DFT results

1. ordered Cd0.75Zn0.25Se0.25Te0.75 [Pmm2], gallium dopant on a cadmium site (next to 1 Se and 3 Te), 1 in 12: CAM-B3LYP (remark: doubtful) total spin magnetic moment of the cell 1 μB
2. Cd1 Se3 Te4 Zn6 [Cm], bismuth dopant on a tellurium site (site 2 of 4), 1 in 12: r2SCAN (remark: doubtful: the moment doesn't fit the electron count, so bands are partly filled on this k-mesh) total spin magnetic moment of the cell 0.556 μB, largest atomic spin magnetic moment 0.121 μB
3. LaH2Cl, neutral Cl vacancy in a sheet, 72-atom cell: WC total spin magnetic moment of the cell 1 μB, largest atomic spin magnetic moment 0.238 μB
4. Cl6 In1 Na3 [R3], lead dopant on a sodium site (site 3 of 3), 1 in 9: N12 total spin magnetic moment of the cell 1 μB, largest atomic spin magnetic moment 0.344 μB
5. Al4 Ga3 N7 [R-3m], zinc dopant on an aluminum site (site 2 of 2), 6.25% Zn: r2SCAN+D3(BJ)-ATM total spin magnetic moment of the cell 1 μB, largest atomic spin magnetic moment 0.157 μB
6. ordered InSe0.75S0.25 [P63mc], arsenic dopant on a sulfur site, 1 in 6: r2SCAN+D3(BJ) (remark: doubtful) total spin magnetic moment of the cell 0.125 μB, largest atomic spin magnetic moment 0.041 μB
7. BaCa4Te5 [C2/m], neutral Ca vacancy (site 2 of 2), 30-atom cell: PBEsol (remark: doubtful) total spin magnetic moment of the cell 0.250 μB, largest atomic spin magnetic moment 0.033 μB
8. Cr1 F5 Rb2 [P4/mmm], neutral vacant fluorine site (5-fold site), 32-atom cell: WC total spin magnetic moment of the cell 1 μB, largest atomic spin magnetic moment 3.519 μB
9. wurtz-stannite MgCu2SiSe4, rhenium dopant on a silicon site, 1 in 4: r2SCAN total spin magnetic moment of the cell 1 μB, largest atomic spin magnetic moment 0.554 μB
10. Bi1 La1 O2 Te1 [I4mm], neutral vacant lanthanum site, 25-atom cell: r2SCAN total spin magnetic moment of the cell 1 μB
11. ZnO [F-43m], Pt substituting for Zn, 1 in 16: PBEsol+U (remark: doubtful) total spin magnetic moment of the cell 2.031 μB
12. ordered Cd0.25Zn0.75S0.75Se0.25 [P3m1], gallium dopant on a cadmium site (next to 4 S), 1 in 8: HLE16 total spin magnetic moment of the cell 0.984 μB, largest atomic spin magnetic moment 0.384 μB
13. ordered AlP0.25As0.75 [P-4m2], germanium dopant on a phosphorus site, 1 in 4: r2SCAN (remark: doubtful) total spin magnetic moment of the cell 0.331 μB, largest atomic spin magnetic moment 0.084 μB
14. Ta2VO6 [C2/m], Cl substituting for O (next to 1 Ta), 1 in 24: r2SCAN+D3(BJ) (remark: doubtful: the cells may be in different spin or electronic states, so their differences needn't come from the stated change) total spin magnetic moment of the cell 13 μB
15. ordered Ga0.75Al0.25Se [P3m1], arsenic dopant on a selenium site (site 5 of 8), 1 in 24: r2SCAN (remark: doubtful) total spin magnetic moment of the cell 0.125 μB, largest atomic spin magnetic moment 0.035 μB
16. C1 I12 Zr6 [R-3], neutral vacant iodine site (2-fold site), 38-atom cell: r2SCAN+rVV10 total spin magnetic moment of the cell 1 μB, largest atomic spin magnetic moment 0.233 μB